Simulation summary

O_C–H complex near the interface between SiO$_2$ and the polar faces of 4H-SiC, interface 1 (SiO$_2$ on the silicon face, (0001), of 4H-SiC), 4.2 Å into the 4H-SiC; DFT (r2SCAN) (remark: one site in one model; shallow levels aren't counted); stable charge state q at E$_F$ = E$_V$ (4H-SiC): 1 e; stable charge state for E$_F$ at the 4H-SiC conduction band minimum: -1 e